HSE run on Ta7Ir in Pm-3 finished: density of states N(E) averaged over approximately E_F ± 0.2 eV = 0.617 states/eV per atom
WC run on SrCd2O3 in Cmmm, on the lattice of SrCu2O3 finished: calculated band gap = 0.00 eV
r²SCAN run on In3GaSb4 in Amm2 (remark: without LO-TO splitting) finished: highest-frequency Γ mode without LO–TO splitting = 194 cm^-1
optB86b-vdW run on HfNiCuIn in F-43m, -3% biaxial strain in the (001) plane finished: density of states N(E) averaged over approximately E_F ± 0.2 eV = 0.429 states/eV per atom, mean Fermi velocity ⟨v_F⟩ = 4.135 10⁵ m/s, E_strain = 11.93 meV atom⁻¹, average in-plane normal stress (+ tensile, − compressive) = -4.274 GPa
HSE run on AuAlS2 in C2 (remark: doubtful: it includes the strain energy of another functional's geometry) finished: formation energy = -0.74 eV/atom
r2SCAN+D4+SOC run on Mg4Ga2AsPN8 in Pm (remark: doubtful) finished: hole effective mass m_h* harmonically averaged over directions = 1.717 m_e
r²SCAN run on ZnInAlSe3Te in P1 (remark: without LO-TO splitting) finished: highest-frequency Γ mode without LO–TO splitting = 352 cm^-1
optB88-vdW run on ScTiRe4 in F-43m finished: volume per atom = 16.8 Å3/atom
GGA-PBEsol run on Y6WO12 in R-3, +3% biaxial strain in the (11-20) plane, other dimensions held finished: min. optical phonon freq. at Γ (imag. as negative) = 94.18 cm^-1, direction-averaged optical dielectric constant = 4.556, directionally averaged long-wavelength refractive index = 2.134
GGA-PBEsol run on InAl2PAs2 in Cm finished: aggregate shear-wave velocity V_S = 2.985 km s⁻¹, Debye temperature derived from elastic moduli = 345.5 K
r²SCAN run on Be4SeS3 in Amm2 finished: calculated band gap = 3.42 eV
LDA run on TlInH2S2 in P-1 finished: hole effective mass m_h* harmonically averaged over directions = 1.450 m_e, maximum zone-centre phonon frequency ω_max of the modelled cell = 4302 cm^-1
HSE06+D3 run on CdI2-type SiS2, +1.5% biaxial strain in the (0001) plane finished: calculated direct band gap = 2.866 eV, E_strain = 6.328 meV atom⁻¹, average in-plane normal stress (+ tensile, − compressive) = 3.612 GPa
HSE run on Hg4Se3Te in Amm2 finished: calculated band gap = 0.00 eV
mBEEF run on Cu2GaSbSe4 in I-42m finished: formation energy = -0.25 eV/atom
r2SCAN-L run on TiNi2Si in P63/mmc finished: volume per atom = 12.5 Å3/atom
LDA run on TiTa3Nb4 in P4/mmm (remark: doubtful: it includes the strain energy of another functional's geometry) finished: formation energy = 0.02 eV/atom
OFR2 run on Li2HfZnIn2 in I4mm finished: formation energy = -0.24 eV/atom
r²SCAN run on Y2CS in R3m, -0.75% biaxial strain in the (11-20) plane finished: E_strain = 1.637 meV atom⁻¹, average in-plane normal stress (+ tensile, − compressive) = -1.826 GPa
r2SCAN+D3(BJ) run on AuPSeS in P1 finished: formation energy = -0.13 eV/atom
PET-OMat-S (machine-learned potential) run on TaMo4 in R-3m finished: formation energy = -0.10 eV/atom
GGA-PBEsol run on BaSr2Mn2O8 in R3m finished: formation energy = -2.37 eV/atom
PET-OMat-S (machine-learned potential) run on Zr3Ru2NiGa3 in P-62m finished: incompressibility = 143 GPa
r2SCAN+D3(BJ) run on KNa2VO4 in I-42m finished: CBM effective mass = 2.38 m_e
r²SCAN run on LiAlS2 in P-4m2 (remark: doubtful) finished: hole effective mass m_h* harmonically averaged over directions = 1.228 m_e
GGA-PBEsol run on YPt2Zn in I4/mmm finished: density of states N(E) averaged over approximately E_F ± 0.2 eV = 0.335 states/eV per atom, mean Fermi velocity ⟨v_F⟩ = 6.894 10⁵ m/s, VRH shear modulus G = 40.47 GPa, aggregate Young's modulus Y (VRH) = 111.4 GPa, c11 = 168.4 GPa, c12 = 138.8 GPa
vdW-DF2 run on In2AlGaSe4 in C2 finished: hole effective mass m_h* harmonically averaged over directions = 0.973 m_e
HSE run on PtB in I41/amd, on the lattice of NiB finished: density of states N(E) averaged over approximately E_F ± 0.2 eV = 0.192 states/eV per atom
GGA-PBEsol run on Hg2Zn3S2Se3 in R3m, on the lattice of Cd2Zn3S2Se3 finished: calculated band gap = 0.00 eV
GGA-PBEsol run on CdHg2Zn2S5 in I-4m2 finished: Debye temperature derived from elastic moduli = 226.3 K
r²SCAN run on RuPdP in P4/nmm finished: formation energy = -0.52 eV/atom
LDA run on Zn4P2IBr in I-4 finished: calculated band gap = 1.64 eV